| crystal | space group | system | functional | remark | net magnetic moment [μB per atom] |
|---|---|---|---|---|---|
| ordered Ba$_{0.5}$Sr$_{0.5}$RuO$_{3}$ | Imm2, no. 44 | at 5 GPa | rev-vdW-DF2 | - | 0.33 |
| RuIrCo2 | C2/m | -0.8% uniaxial strain along [010] | DFT-PBEsol | - | 0.63 |
| BaF$_{11}$FeTi$_{2}$ | I4/m, no. 87 | - | PBE+U | - | 0.33 |
| BaCrSb$_{2}$ | I4/mmm, no. 139 | -0.8% uniaxial strain along [001] | DFT-PBEsol | - | 0.00 |
| CFe$_{3}$Zn | Pm$\bar{3}$m, no. 221 | +0.8% biaxial strain in the (001) plane | DFT-r2SCAN | - | 1.38 |
| O$_{6}$TiV$_{3}$ | R3m, no. 160 | - | DFT-PBE | - | 0.08 |
| Fe7Pt8Ni | Cmmm | at 8 GPa | LDA (VWN) | - | 1.40 |
| Cr$_{3}$Li$_{4}$NiO$_{8}$ | R$\bar{3}$m, no. 166 | - | WC | not the ground state | 0.62 |